compound & space group & system & theory & remark & result & experiment \\
\hline
monoclinic ZnSiAsP & Cc, No. 9 & light: 520, lifetime: 1, gap: HSE06, bands: semilocal & HSE06, with r2SCAN's spin-orbit correction & - & computed band-gap energy (E$_g$) in the PV cell 1.76 eV & - \\
rhombohedral sodium indate (NaInO$_2$) & R$\bar{3}$m, No. 166 & - & r2SCAN+rVV10 & - & dominant Raman peak position (shifts > 50 cm⁻¹) 498 cm^-1; dS/dΩ of the strongest Raman line with ω > 50 cm⁻¹ 140.1 10⁻⁹ per cm and steradian; total Raman efficiency S$_{tot}$ for shifts above 50 cm⁻¹ without LO lines 182.3 10⁻⁹ per cm and steradian; area fraction of the strongest peak in the Raman spectrum 77 %; maximum phonon frequency ω$_{max}$ at the Gamma point (no NAC) 498 cm^-1 & - \\
NiGeO2 & P21 & - & r2SCAN+U & - & energy of the lowest non-altermagnetic order relative to the lowest altermagnetic order -6.4 meV per magnetic atom & - \\
Dy3GaS6 & Cmc21 & - & r2SCAN+rVV10 & - & shear modulus G 35 GPa; Young's modulus E 90 GPa & - \\
tetragonal CuCd$_2$InSe$_4$ & I$\bar{4}$2m, No. 121 & - & r2SCAN+rVV10 & - & shear modulus G 18 GPa; Young's modulus E 49 GPa & - \\
monoclinic Sr$_2$GaIrO$_6$ & C2/m, No. 12 & - & r2SCAN meta-GGA & the magnetic order is undecided & magnetic moment per atom 0.00 μ_B/atom & - \\
tetragonal Th$_2$Cu$_2$Sn & P4/mbm, No. 127 & - & derived from the RPA on the volume (on r2SCAN's orbitals) & - & thorium density in the compound from the random-phase approximation 6.82 g/cm^3 & - \\
triclinic Ti$_{15}$VO$_{24}$ & P1, No. 1 & - & HSE06 hybrid DFT & - & computed band gap 1.70 eV & - \\
orthorhombic Na$_2$CaI$_4$ & Cmmm, No. 65 & - & r2SCAN+rVV10 & - & D$_{calc}$ 3.84 g/cm^3; energy relative to the most stable decomposition products 2 meV atom⁻¹; cohesive energy of the solid 3.10 eV/atom & - \\
orthorhombic Ba$_4$Mn$_3$O$_{10}$ & Cmce, No. 64 & - & r2SCAN+U & - & maximum altermagnetic splitting ΔE$_{max}$ 0.06 eV; average AM spin splitting 0.007 eV; energy of the lowest non-altermagnetic order relative to the lowest altermagnetic order -0.1 meV per magnetic atom & - \\
cubic CaGa$_3$ & Pm$\bar{3}$m, No. 221 & - & r2SCAN meta-GGA & - & shear modulus G 40 GPa; Young's modulus E 94 GPa & - \\
tetragonal Ca$_2$Ga$_7$Ge & P4mm, No. 99 & - & r2SCAN meta-GGA & - & D$_{calc}$ 5.27 g/cm^3; cohesive energy of the solid 3.17 eV/atom; density of states at the Fermi level 0.217 per eV per atom & - \\
orthorhombic NaFe$_6$Ge$_6$ & Immm, No. 71 & - & r2SCAN meta-GGA & - & D$_{calc}$ 7.30 g/cm^3; energy relative to the most stable decomposition products 28 meV atom⁻¹; cohesive energy of the solid 4.08 eV/atom; density of states at the Fermi level 0.37 per eV per atom & - \\
Ca3SiBr2 & C2/m & - & diffusion Monte Carlo on cohesion (with LDA's fixed nodes) & - & DMC cohesive energy 3.51 eV/atom & - \\
gadolinium zirconate pyrochlore & - & - & r2SCAN meta-GGA & - & V/N 13.4 Å³ per atom & - \\
ZnSO4 & I-4 & - & r2SCAN meta-GGA & - & formation energy -1.55 eV/atom & ZnSO4 (Pnma): formation enthalpy = -983 kJ/mol (298 K) \\